Calculated properties

When the (001) α-Sr2VO4 surface in No. 139 (6.3 Å thin film) is calculated with r2SCAN, the density of states within about 0.2 eV of the Fermi energy is 0.380 states/eV per atom, the DOS spin polarization near EF is 92.71 % and the maximum local spin moment is 0.758 Bohr magnetons.
When a (111) film of Au (about 9 Å thick, with In for the outermost Au) is calculated with PBEsol (remark: doubtful), the density of states within about 0.2 eV of the Fermi energy is 0.383 states/eV per atom.
We ran PBEsol on the (110) surface of Mn2CoNi in P4/mmm (4.0 Å film) (remark: doubtful) and found that its density of states within about 0.2 eV of the Fermi energy is 1.219 states/eV per atom and its DOS spin polarization near EF is 25.33 %.
When 1T-titanium(IV) selenide is calculated with LDA, the density of states within about 0.2 eV of the Fermi energy is 0.314 states/eV per atom and the avg. Fermi velocity vF is 4.414 10⁵ m/s.
We ran LDA on the (100) NbTi surface in No. 65 (9.7 Å thin film) and found that its density of states within about 0.2 eV of the Fermi energy is 1.410 states/eV per atom.
When the (110) surface of TaRu2Al in P4/mmm (4.4 Å film) is calculated with PBEsol, the density of states within about 0.2 eV of the Fermi energy is 0.929 states/eV per atom.
We ran SCC-DFTB (tight binding) on the (0001) 4H-metallic silver surface in No. 194 (16.9 Å thin film) and found that its density of states within about 0.2 eV of the Fermi energy is 0.344 states/eV per atom.
When FeB-type zirconium monosilicide is calculated with WC, the density of states within about 0.2 eV of the Fermi energy is 0.263 states/eV per atom.
When the (110) surface of RuCuAl2 in Cmme (6.5 Å film) is calculated with PBE, the density of states within about 0.2 eV of the Fermi energy is 0.518 states/eV per atom.
We ran PBEsol on the (110) L21 CrFe2Al surface (4.0 Å thin film) (remark: doubtful) and found that its density of states within about 0.2 eV of the Fermi energy is 1.175 states/eV per atom, its DOS spin polarization near EF is -4.71 % and its maximum local spin moment is 1.425 Bohr magnetons.
We ran SCAN on CrB-type YGe in No. 63 and found that its density of states within about 0.2 eV of the Fermi energy is 0.473 states/eV per atom and its avg. Fermi velocity vF is 4.871 10⁵ m/s.
We ran revPBE on a slab cut parallel to the (110) plane of HfRu (~11 Å thick, outermost Hf replaced by Nb) and found that its density of states within about 0.2 eV of the Fermi energy is 0.567 states/eV per atom.